DFT results

- CuMnRhSe4 [#74]: r²SCAN with spin–orbit coupling magnetic anisotropy constant K 0.22 MJ/m³, E_MAE 0.19 meV per magnetic atom, magnetocrystalline anisotropy field μ₀H_A 2.1 T, magnetic hardness parameter κ 2.03, theoretical (BH)_max 13 kJ/m³